First-principles data

| Formula | Symmetry | Method | Remark | SnTaNbO₆–SnTaNbS₆ mixing energy (Cm endmembers as reference) [meV per atom] |
|---|---|---|---|---|
| SnTaNbS₄O₂ | Cm | SevenNet-0 (machine-learned potential) | doubtful: the cell and its end members may not have kept one structure | -57.67 |